Simulation summary

Crystal; Symmetry; Functional; Remark; Result
BiTiO₃; P4mm, #99; DFT (PBEsol); -; density of states within about 0.4 eV of the Fermi level 0.503 states/eV per atom
Mg₂CdZn₃O₆; C2, #5; DFT (PBE); -; mean electron mass 0.21 electron masses
WMoS3Te; Pm; DFT-LDA; doubtful: it includes the strain energy of another functional's geometry; energy of formation -0.83 eV per atom
BGa2Al3Sb6; Cm; DFT (PBEsol); -; volume 26.9 Å³ per atom